First-principles data

When a tetragonal TiRh₅Zn₂(100) slab (space group I4/mmm) (9.8 Å film) is calculated with HSE12, the work function is 4.8 eV. We ran DFT-r2SCAN on an orthorhombic Cr₅Co(100) slab (space group Cmmm) (7.9 Å film) (remark: doubtful) and found that its work function is 4.8 eV. When the (100) surface of BaIr2As2 (space group I4/mmm) (8.1 Å film) is calculated with BEEF-vdW, the work function is 3.7 eV. We ran BEEF-vdW on a tetragonal Ni₄Au₃(100) slab (space group I4/mmm) (5.5 Å film) and found that its work function is 5.0 eV. When the (010) surface of SrZn2Al5 (space group Immm) (7.3 Å film) is calculated with DFT-PBEsol, the work function is 3.9 eV. We ran DFT-HSE06 on the (100) surface of HfPtPd2 (space group I4/mmm) (4.0 Å film) and found that its work function is 4.4 eV. When an orthorhombic CaCuO₂(110) slab (space group Cmmm) (13.5 Å film) is calculated with DFT-HSE06, the work function is 6.3 eV. When the (110) surface of Y3Ru2Au (space group P4/mmm) (4.8 Å film) is calculated with HISS, the work function is 2.9 eV. We ran DFT-PBEsol on a (100)-cut slab of HfCuSi₂ (about 7 Å thick) and found that its work function is 4.5 eV. When an orthorhombic MgInBi(001) slab (space group Pnma) (12.8 Å film) is calculated with DFT-HSE06, the work function is 3.9 eV. We ran HISS on the (100) surface of CrFe2Pd8 (space group C2/m) (13.2 Å film) (remark: not the ground state; doubtful: the run may have ended in a false, metastable or unconverged electronic or spin state) and found that its work function is 4.5 eV. When the (110) surface of ScPt2Zn (space group P4/mmm) (9.3 Å film) is calculated with HSEsol, the work function is 4.4 eV.